At the r²SCAN level, Ba1 Ga2 Sn1 Zn1 (Imm2) shows an average interband ε₂ between 800 and 2500 nm of 38. At the r²SCAN level, Sr3CaO4 (Cmmm) shows an average volume per atom of 16.3 A^3/atom. At the r²SCAN level, ZrRh5P (P4/mmm) shows a plasma frequency ωp of 4.84 eV, a root-mean-square Fermi velocity of 5.11 ×10⁵ m/s, a figure of merit ρ0λ of 11.9 ×10⁻¹⁶ Ω m², a lowest plasma frequency ωp of 4.65 eV, a highest plasma frequency ωp in any direction of 5.18 eV and a ρ × λ (best axis) of 11.0 ×10⁻¹⁶ Ω m². According to r2SCAN+rVV10, C30H24Cl2CuN4O2 (P-1) has an energy above the convex hull of 224 meV atom⁻¹, an E_coh of 5.15 eV/atom and a theoretical density of 1.57 g/cm3. According to r²SCAN, Ge1 Mn2 Pd3 (C2/m) has an electron occupation of the 3d subshell per manganese atom of 5.4, a Mn 3d-band center vs. EF (occupied states) of -3.57 eV, an electron occupation of the 4d subshell per palladium atom of 9.4, a Pd 4d-band center vs. EF (occupied states) of -3.63 eV, an electron occupation of the 4s subshell per germanium atom of 1.5 and a Ge 4s-band center vs. EF (occupied states) of -9.29 eV. At the HSE level, β-CuI (P-3m1) shows a calculated band gap Eg of 2.95 eV. In experiments on CuI (sphalerite, F-43m), the band gap is 2.95 eV (298 K, direct). According to HSE, Ag1 Ca1 Cl4 Li1 (Imma) has a calculated band gap Eg of 4.88 eV. At the HSE level, Nb1 S8 Ta4 (P63/mmc) shows a calculated band gap Eg of 0.00 eV. At the r²SCAN level, Ba2Mg12Ag7 (P-6) shows an average net Bader charge per Ba atom of 1.14 e, an average net Bader charge per Mg atom of 1.32 e and an average net Bader charge per Ag atom of -2.59 e. At the r²SCAN level, Ag1 I1 O6 Pd1 (P-31c) shows a G-modulus of 32.2 GPa, an elastic modulus (E) of 86.4 GPa, a Poisson ratio of 0.34, a theoretical density of 6.20 g/cm3, a bulk modulus (K) of 72.9 GPa and a universal anisotropy of 2.6. At the r²SCAN level, Ti6IrCu (I4/mmm) shows a Ti–Cu nearest-neighbor distance of 2.66 angstrom, a Ti–Ir nearest-neighbor distance of 2.66 angstrom and a distance between nearest titanium atoms of 2.83 angstrom. At the r²SCAN level, Sr2Pd3Al5 (Ibam) shows an ε″ (interband, 0.5 eV) of 97, an ε″ (interband, 0.75 eV) of 59, an ε″ (interband, 1 eV) of 42, an ε″ (interband, 1.25 eV) of 33, an ε″ (interband, 1.5 eV) of 22 and an ε″ (interband, 2 eV) of 9.8.